formula	case	method	tensile surface stress averaged over directions [N/m]
γ-tellurium(IV) oxide	(001) surface plane, O-terminated, with Te beneath	r2SCAN	1.0